{"formula": "Zr2TiPtSi4", "sg": "Pm, no. 6", "xc": "PBEsol", "mean distance from the Pt site to its 10 nearest neighbours [Å]": 2.728}